Computed values

BiInPt2Zr2 (I-42d) by r2SCAN => energy above the hull (EAH) 0.0 meV atom⁻¹, cohesive energy 5.54 eV atom⁻¹, D_calc 11.12 g/cm3, formation energy with SOC -0.944 eV atom⁻¹
Ru2SrO6 (P-31m) by PBEsol+U => vibrational frequency with the highest IR intensity 484 cm-1, intensity of the strongest IR band 9303 km/mol, total IR intensity 11602 km/mol, highest polar longitudinal optical phonon frequency 660 cm-1